Formula; Symmetry; Method; Electron effective mass [m₀]
cesium iridium sulfide CsIrS2; P63/mmc; HSE; 0.38